First-principles data

monoclinic AgP2 (space group P2_1/c) by PBE+D3 → theoretical Eg 0.61 eV
monoclinic Ge2Sb2Te5 (space group Cm) by PBE+rVV10L → theoretical Eg 0.00 eV; vs experiment: Ge2Sb2Te5 (hexagonal): optical gap = 0.5 eV (indirect, r = 2, approximate, Tauc plot)
CuPt-ordered GaP0.5As0.5 by GLLB-SC → theoretical smallest direct gap 1.814 eV; vs experiment: GaP0.5As0.5 (alloy, F-43m): smallest direct gap = 2.04 eV (polycrystal, 1e+17 carriers per cm³, 300 K, electroreflectance)
Al5InAs4Sb2 (space group C222) by SevenNet-l3i5 (machine-learned potential) → Hill shear modulus 24.38 GPa, Hill Young's modulus EH 64.16 GPa, highest zone-center phonon frequency of the computed cell 349.3 cm⁻¹, enthalpy of mixing ΔH_mix from the I-4m2 end members In3As2Sb and Al3As2Sb 5.424 meV/atom, Poisson's ratio (Voigt–Reuss–Hill average) 0.316, hardness (Vickers, empirical estimate) 3.682 GPa
CuRh2S4 (space group I41/amd), neutral Cu vacancy, 28-atom cell, from the pure elements by PET-OMAD-S (machine-learned potential) → formation energy E_f 1.60 eV
L10 NiPd (space group P4/mmm) by LDA → density of states N(E) averaged over approximately EF ± 0.4 eV 1.532 states/eV per atom, spin polarization near the Fermi level -55.14 %, largest local spin magnetic moment μ_spin 0.784 μ_B
hexagonal ordered TiTe0.25S0.75 (space group P-6m2), v_{S}^{×} center (site 1 of 2), relative to the pure elements, supercell of 32 atoms by SCAN (remark: doubtful: it includes the strain energy of another functional's geometry) → formation energy E_f 4.59 eV
ScInN2 (space group R-3m), neutral H interstitial, under -2% of biaxial strain in the (0001) plane ({111} on the underlying cubic axes), 28-atom cell, from the pure elements by PBEsol → formation energy E_f 2.04 eV
rhombohedral InAlGa2O6 (space group R3) by PBE+D3(BJ) → average electron effective mass 0.25 m_0
4H-Ge(0001) surface (space group P6_3/mmc), d_slab = 6.7 Å, hydrogen termination by PBE → E_vac − E_VBM 4.67 eV
ordered In0.5Ga0.5O, nanosheet by r2SCAN (remark: doubtful) → WF 4.53 eV
trigonal CaH2O2 (space group P-3m1) by HSE06@PBE → theoretical Eg 6.01 eV
monoclinic Sn3S2Se4 (space group Cm) by PBE+D3(BJ) (remark: doubtful) → harmonic average of the effective mass of holes over crystal directions 0.572 m_0
orthorhombic RuNbO4 (space group Cmmm), Cl_{O} center (next to 2 Nb and 1 Ru), 1/16 substitution by PW91 → density of states N(E) averaged over approximately EF ± 0.4 eV 0.546 states/eV per atom
monoclinic HfCo4Al8 (space group C2/m), Co_{Al}^{×} center (next to 6 Al and 4 Co), relative to the pure elements, supercell of 26 atoms by PBEsol → formation energy E_f 0.46 eV
MgHgSeTe (space group P3m1), (11-20) surface, 4.4 Å film by revTPSS → theoretical smallest direct gap 2.264 eV
Heusler Ni2MnSn(110) surface, d_slab = 4.2 Å by PBE → theoretical Eg 0.00 eV
1T-SnSe2, nanosheet, 1-layer-thick film by HSE03 → electron affinity (EA) 5.15 eV; vs experiment: SnSe2 (P-3m1): electron affinity = 5.18 eV (n-type)
trigonal ordered CdSe0.5Te0.5(11-20) surface (space group P3m1), d_slab = 6.7 Å by TPSS → E_vac − E_VBM 5.63 eV
tetragonal SiTe2(110) surface (space group I-42d), d_slab = 11.1 Å by PBE0@PBE → electron affinity (EA) 4.01 eV
monoclinic ordered Sn0.25Si0.75(100) surface (space group C2/m), d_slab = 6.6 Å, hydrogen termination by HSE06@PBE → E_vac − E_VBM 5.07 eV
H4FeMnO4 (space group P2/m) by LDA (remark: not the ground state) → largest local spin magnetic moment μ_spin 4.554 μ_B
tetragonal Sr2HfTiO6 (space group I4/m), Hf_{Ti}^{×} center, relative to the pure elements, supercell of 40 atoms by MACE-MPA-0 (machine-learned potential) → formation energy E_f -1.16 eV
monoclinic WMo2SnTe8 (space group Pm), P_{Te} center (site 8 of 8), 1/16 substitution by PBE+D3(BJ) → energy of substitution 0.29 eV